[LAK on r2SCAN geometries] a-InGaZnO₄ at a low density of 4.75 g/cm³, O atom (bonded to 1 In, 1 Ga and 1 Zn at 1.81 to 2.05 Å), quenched structure 1, no defects (remark: such values missed their lab check; a learned potential made the glass; the sign means little, as η is near 1): C_Q(¹⁷O) = -4.58 MHz
[B2GP-PLYP-D3(BJ)//ωB97X-D3(BJ)] the gas-phase dissociation SiH3(NC4H8) → SiH2(NC4H8) + H, ligand: pyrrolidino (remark: not checked against measurements): BDE at 0 K = 3.68 eV
[PBE0-D3(BJ)//ωB97X-D3(BJ)] gas-phase dissociative electron attachment e⁻ + WO2(NEtMe)2 → WO2(NEtMe)⁻ + NEtMe (remark: not checked against measurements): 0 K thermochemical limit for the reaction = 2.15 eV
[r2SCAN ΔSCF on HSE06 geometries] SiO₂ on 4H-SiC(0001) and (000-1) (model 3), C atom (bonded to 1 H at 1.10 Å and 3 Si at 1.86 to 1.87 Å; 0.8 Å into the 4H-SiC from the interface at the C face (000-1) of 4H-SiC) in a stack (remark: atoms' shifts narrowly missed their lab check; one small model of the interface): C 1s CLS vs. mean BE inside 4H-SiC = 0.30 eV
[ωB97M-V//PBE0-D3(BJ)] the gas-phase reaction GaCl2(O2CH) → GaCl2 + O2CH (remark: not checked against measurements): ΔH_diss(298 K) of the bond = 443.0 kJ/mol, Δ_rG (298 K, 1 bar) = 387 kJ/mol, Δ_rG (500 K, 1 bar) = 348 kJ/mol, Δ_rG (700 K, 1 bar) = 310 kJ/mol
[LAK on r2SCAN geometries] a-InGaO (In:Ga = 1:5), Ga atom (bonded to 4 O at 1.83 to 1.89 Å) (the 3rd highest in coupling of 3 such), quenched structure 1, no defects (remark: such values missed their lab check; a learned potential made the glass): NQCC C_Q for Ga-71 = -12.6 MHz
[PBE0-D3(BJ)//ωB97X-D3(BJ)] prereaction complex for gas-phase formation of Sc(CH₃O)Br₂ and HBr from ScBr₃ and CH₃OH by protonolysis, S = 0 (remark: not checked against measurements): H(298 K) − ΣH(free reactants, 298 K) = -135.9 kJ/mol
[HSE06//r2SCAN+rVV10] initially bare anatase TiO2(101), after replacing 0.9 O per nm² by 2 Cl each, 1.16 nm² cell: vacuum level shift relative to the unmodified surface, referenced to the electrostatic potential deep in the slab = 0.49 eV
[rev-vdW-DF2] reaction CoCp(CO)2* + H* → Co(CO)2* + CpH* on Co/Si-terminated CoSi2(110) (remark: this method puts whole depositions too far uphill): surface reaction energy ΔE, each adsorbate in its own cell = -0.83 eV
[PBE0-D3(BJ)//ωB97X-D3(BJ)] WI₅ → WI₄ + I (gas phase) (remark: not checked against measurements): BDE at 0 K = 1.27 eV
[r2SCAN+rVV10] short-circuited TiN(111)/Ga₀.₆₇Sc₀.₃₃N(0001)/TiN(111) capacitor with a wurtzite film and N-terminated electrodes, film thickness: 8 cation planes, alloy order: zigzag minority-cation chains, electrodes: rock-salt TiN strained to the film, interfaces: abrupt, single domain, plane order: tail to head of P (remark: not checked against measurements): out-of-plane polar shift between the cation and anion sublattices at cation layer 7 = 0.56 Å, out-of-plane polar shift between the cation and anion sublattices at cation layer 8 = 0.62 Å
[GGA-PBEsol] hydroxylated α-Al₂O₃(0001) slab bearing 15.3 bridging OH per square nanometer of surface, band of the O-H stretch of hydrogen-bonded OH bonded to two Al and Hf (the lower in wavenumber of 2 such; one mode per cell) at the reacting site after the step O-HfCl3* + H2O → O-HfCl2(OH)* + HCl (earlier: HfCl4 binds at O-H and loses Cl as HCl), 1.4 nm² per periodic cell (remark: not checked against measurements; the product may have lower forms): IR intensity per cell from the dynamic dipole normal to the surface = 5.7 km/mol
[B2GP-PLYP-D3(BJ)//ωB97X-D3(BJ)] the gas-phase ion-pair formation e⁻ + Te(iPr) → Te⁻ + iPr⁺ + e⁻ (remark: not checked against measurements; a structure keeps a stray imaginary mode): 0 K thermochemical limit for the reaction = 7.55 eV
[RPBE] BAs [F-43m], in tension along [110], other stresses relaxed (remark: not checked against measurements): engineering strain corresponding to the ideal tensile strength = 22.5 %
[r2SCAN meta-GGA] Si (Fd-3m) with Te on 0.463% of the Si sites (2.3×10²⁰ cm⁻³), periodic array of neutral dopants, at the undoped r2SCAN lattice, no spin-orbit coupling (remark: not checked against measurements; its carriers are neither clearly free nor bound): root-mean-square matrix element for electron scattering by dopants, multiplied by the cell volume, at wavevector transfer 0.39 Å⁻¹ and 0.00 eV from the band edge = 120 eV Å³
[harmonic transition-state theory on RPBE//rev-vdW-DF2] step Al(acac)(CH₃)_ads → Al(CH₃)_ads + acac_ads on the Al/Rh-terminated RhAl(110) slab, acac: acetylacetonate: log10 of the forward rate constant in s⁻¹ at 200 °C = 7.2, log10 of the forward rate constant in s⁻¹ at 300 °C = 8.8, log10 of the forward rate constant in s⁻¹ at 400 °C = 9.9, lg(k_rev/s⁻¹) at 300 °C, site-normalised, unit coverages = 12.3
[rev-vdW-DF2] C₂H₂(ads) on Si-terminated MoSi₂(112), tetragonal phase: minimum adsorbate–surface C–Si distance = 1.84 Å, minimum adsorbate–surface C–Mo distance = 2.33 Å, length of the longest C-H bond within the adsorbed species = 1.11 Å, C–C bond length in the adsorbate = 1.44 Å
[rev-vdW-DF2] dissociation of adsorbed C₂H₆ into adsorbed C₂H₅ and adsorbed H on the Ru/Si-terminated (110) surface of CsCl-type RuSi: TS C···H distance (bond cleavage) = 1.73 Å, rigid-slab imaginary frequency at the first-order saddle point, given as a positive number = 614 cm⁻¹, net charge on the adsorbate at the saddle point (Bader partitioning) = -0.17 e, ZPE difference between transition state and initial state = -0.12 eV
[rev-vdW-DF2] adsorbed CCHCHC on Si–Ti-terminated C54-TiSi₂(131) (lattice constants ordered a < b < c): minimum adsorbate–surface C–Si distance = 1.89 Å, minimum adsorbate–surface C–Ti distance = 2.04 Å, longest intra-adsorbate C-C bond length = 1.44 Å, length of the C–H bond in the adsorbed state = 1.10 Å
[LAK on r2SCAN geometries] bulk InAs (F-43m) in which 3.7% of the arsenic sites are occupied by sulfur (impurity density 6.6×10²⁰ cm⁻³), periodically arranged neutral impurities, cell dimensions from r2SCAN+rVV10 for the undoped crystal, no spin-orbit interaction (remark: the same calculation in HSE06 missed its lab check): calculated change in E_g on adding as many electrons to the undoped host in jellium = -0.008 eV
[r2SCAN+rVV10//rev-vdW-DF2] RhCp(CO)2 adsorbed on Rh(111) precovered with 5.1 O per nm², 1.57 nm² cell (remark: the same calculation in rev-vdW-DF2 missed its lab check on clean surfaces; it may split as it lands; the slab's lower magnetic state isn't used): adsorption energy difference from the bare surface (positive if weaker) = 0.43 eV
[DD-RSH-CAM] h-BN, Ce substituting for B: nearest-neighbour Ce–N distance, charge state -2 = 2.29 Å, Ce displacement from the ideal lattice site, charge state -2 = 1.25 Å
[r2SCAN meta-GGA] fluorine interstitial solute in the (112)[1-10] symmetric tilt grain boundary of WSi₂ with the C11b structure, solute coverage of one atom per 0.82 nm² (remark: not checked against measurements): E_seg,min (bulk interstitial reference in WSi₂, negative = bound) = -3.39 eV
[ωB97M-V//ωB97X-D3(BJ)] gaseous IrF4⁺, cation of: iridium tetrafluoride (remark: a ground state's spin is unsure): ground-state spin multiplicity (2S + 1) = 3
[r2SCAN-D4//ωB97X-D3(BJ)] dissociative electron ionisation of isolated Pt(PF₃)₃ (products: Pt(PF₃)₂, PF₃⁺, 2 e⁻) (remark: not checked against measurements): 0 K thermochemical limit for the reaction = 12.52 eV
[r2SCAN+rVV10] Ru(0001), with a quarter layer of O in hcp hollows (2×2), surface Ru atom (bonded to H, O and 9 Ru; 1.1 Å below the adsorbate-free surface's top heavy atom; one of 2 alike) beside reacted PH3 (split into PH2 (on Ru) and H (on Ru)), coverage 0.99 per nm² (remark: other products may be lower): Ru-H bond distance = 1.88 Å, Ru-O bond distance = 2.01 Å, smallest bond length d(Ru–Ru) = 2.55 Å, longest Ru–Ru bond = 2.85 Å
[harmonic transition-state theory on optB88-vdW//rev-vdW-DF2] decomposition CH₃N* → CH₃* + N* over MnP-structured RhSi (011), Si termination, axes b < a < c (remark: the same calculation in rev-vdW-DF2 missed its lab check on barriers): log10 of the forward rate constant in s⁻¹ at 200 °C = -9.2, log10 of the forward rate constant in s⁻¹ at 300 °C = -5.3, log10 of the forward rate constant in s⁻¹ at 400 °C = -2.6, lg(k_rev/s⁻¹) at 300 °C, site-normalised, unit coverages = -7.1
[HSE06 ΔSCF on r2SCAN geometries] amorphous oxide with a metal composition of In:Ga:Zn = 4:2:3, O atom (neighbours Zn at 2.00 Å (which has 5 O), In at 2.10 Å (5 O), In at 2.23 Å (5 O), In at 2.26 Å (6 O); 2.58 Å from the defect) at an O vacancy holding two H (charge 0; as two H on metals; the missing O was bonded to 3 In; nearest metals In at 2.0 Å, In at 2.2 Å, In at 2.3 Å, Ga at 3.0 Å and Zn at 3.1 Å) (remark: not checked against measurements; a learned potential made the glass): O 1s binding energy relative to the average for oxygen in the defect-free film = -0.60 eV
[r2SCAN-D4//PBE0-D3(BJ)] gas-phase reaction ZnEt2(CO) → ZnEt2 + CO (remark: not checked against measurements; a ligand is only loosely held): ΔH_diss(298 K) of the bond = 5.6 kJ/mol
[r2SCAN-D4//ωB97X-D3(BJ)] ScHCl₂ → ScHCl + Cl (gas phase) (remark: not checked against measurements): BDE at 0 K = 5.27 eV
[r2SCAN+rVV10] tetragonal (P42/nmc) HfO₂ co-doped with 6.25 at.% La and 6.25 at.% Nb (cation basis), in-plane cell vectors of the polar phase's (001) plane scaled by -2% biaxial strain, own orientation of lowest energy, one special quasi-random Hf₂₈La₂Nb₂O₆₄ cell (remark: this method missed its lab check; the tetragonal cell is distorted, and is tetragonal only on average): mean static relative permittivity at constant strain = 32.0, static dielectric constant ε_33 along the film normal (fixed strain, 4-fold axis along the normal) = 19.1, lowest principal static dielectric constant at constant strain = 18.9, median principal value of the static relative permittivity tensor, constant strain = 35.6, maximum principal value of the clamped static dielectric tensor (constant strain) = 41.6
[r2SCAN on r2SCAN+rVV10 geometries] free-standing ZrO₂ slab (parent phase: polar orthorhombic Pca21, orientation: (101), cation layers: 8), polar c axis, 1×2 supercell, 1 F⁻ adsorbed on the positive surface and as many O replaced by F on the negative surface per 74 Å² cell (remark: not checked against measurements): E(parent bulk) − E(monoclinic P21/c bulk) = 50.0 meV per cation, vacuum level (VL) offset of the +P face with respect to the −P face = -0.12 eV